First-principles data

Task: estimate the B3LYP-D4/C-PCM result for the first transition state in the aqueous oxidation of the Si-Si bond of Si(OH)₃-Si(SiH₃)₃ (a cluster model of silicon) by HO₂⁻ (3 further explicit waters, etchant at 1 mol/L, multistep oxidation; at this point: Si-O forms and H transfer).
Answer: distance between the central Si and the leaving Si 2.337 Å, absolute value of the imaginary frequency 102 cm^-1, r(Si–O, forming) 2.408 Å and angle of the bond being formed to the leaving-group bond 78 °

Task: estimate the B3LYP-D4/C-PCM result for the intermediate in the aqueous cleavage of the Si-Si bond of Si(OH)3-SiH2BH3⁻ (a cluster model of boron-doped silicon) by HF2⁻ (3 further explicit waters, etchant at 1 mol/L, associative path; at this point: adduct) (remark: continuum solvation is poor at so high a charge).
Answer: distance between the central Si and the leaving Si 2.354 Å, new Si–F bond length 1.824 Å and angle between the newly formed bond and the leaving-group bond 91 °

Task: estimate the B3LYP-D4/C-PCM result for the intermediate in the aqueous oxidation of the Si-Si bond of SiH2(SiH3)-SiH3 (a cluster model of silicon) by HO2⁻ (4 further explicit waters, etchant at 1 mol/L, multistep oxidation; at this point: with the bond whole).
Answer: distance between the central Si and the leaving Si 2.366 Å

Task: estimate the B3LYP-D4/C-PCM result for the second transition state in the aqueous cleavage of the Si-Si bond of SiF3-SiH2CH3 (a cluster model of carbon-doped silicon) by HF (3 further explicit waters, etchant at 1 mol/L, associative path; at this point: Si-Si breaks and 2 H transfers).
Answer: distance between the central Si and the leaving Si 2.532 Å and absolute value of the imaginary frequency 1370 cm^-1

Task: estimate the B3LYP-D4/C-PCM result for the third transition state in the aqueous cleavage of the Si-Si bond of SiF3-SiH2OH (a cluster model of silicon) by F⁻ (3 further explicit waters, etchant at 1 mol/L, associative path; at this point: 4 H transfers).
Answer: distance between the central Si and the leaving Si 6.069 Å and absolute value of the imaginary frequency 414 cm^-1

Q: What does B3LYP-D4/C-PCM give for the Si-Si bond oxidation intermediate of Si(SiH₃)(OH)₂-SiH₃ (cluster model of Si) with HO₂⁻ in aqueous solution (1 further explicit water, etchant at 1 mol/L, multistep oxidation; at this point: adduct)?
A: The distance between the central Si and the leaving Si is 2.369 Å.

Task: estimate the B3LYP-D4/C-PCM result for the fourth transition state in the aqueous oxidation of the Si-Si bond of SiF3-SiH3 (a cluster model of silicon) by HO2⁻ (3 further explicit waters, etchant at 1 mol/L, multistep oxidation; at this point: Si-O forms, Si-Si breaks, O-O breaks and H transfer).
Answer: distance between the central Si and the leaving Si 2.457 Å and absolute value of the imaginary frequency 419 cm^-1

Q: What does B3LYP-D4/C-PCM give for the third transition state in the aqueous oxidation of the Si-Si bond of Si(SiH3)F2-SiH3 (a cluster model of silicon) by HO2⁻ (6 further explicit waters, etchant at 1 mol/L, multistep oxidation; at this point: Si-O forms, Si-Si breaks, O-O breaks and H transfer)?
A: The distance between the central Si and the leaving Si is 2.487 Å and the absolute value of the imaginary frequency is 400 cm^-1.

Q: What does B3LYP-D4/C-PCM give for the second reaction intermediate of aqueous-phase cleavage of Si(SiH₃)₂(OH)-SiH₃, a silicon cluster model, at the Si-Si bond by the OH⁻ anion (4 further explicit waters, etchant at 1 mol/L, associative path; at this point: with the bond broken and a new group on the center)?
A: The distance between the central Si and the leaving Si is 4.164 Å.

Q: What does B3LYP-D4/C-PCM give for the first transition state in the aqueous oxidation of the Si-Si bond of Si(OH)3-Si(SiH3)2GeH3 (a cluster model of SiGe) by peracetic acid (3 further explicit waters, etchant at 1 mol/L, multistep oxidation; at this point: Si-O forms and H transfer)?
A: The distance between the central Si and the leaving Si is 2.352 Å, the absolute value of the imaginary frequency is 168 cm^-1, the r(Si–O, forming) is 2.267 Å and the angle of the bond being formed to the leaving-group bond is 79 °.

Q: What does B3LYP-D4/C-PCM give for the second transition state in the aqueous cleavage of the Si-Si bond of SiH(SiH3)F-SiH3 (a cluster model of silicon) by acid hydrolysis with H3O⁺ (3 further explicit waters, etchant at 1 mol/L, associative path; at this point: Si-Si breaks and 2 H transfers)?
A: The distance between the central Si and the leaving Si is 2.930 Å and the absolute value of the imaginary frequency is 114 cm^-1.

Q: What does B3LYP-D4/C-PCM give for the fourth transition state in the aqueous cleavage of the Si-Si bond of SiF3-SiH2SiH3 (a cluster model of silicon) by F⁻ (3 further explicit waters, etchant at 1 mol/L, associative path; at this point: 2 H transfers)?
A: The distance between the central Si and the leaving Si is 5.427 Å and the absolute value of the imaginary frequency is 399 cm^-1.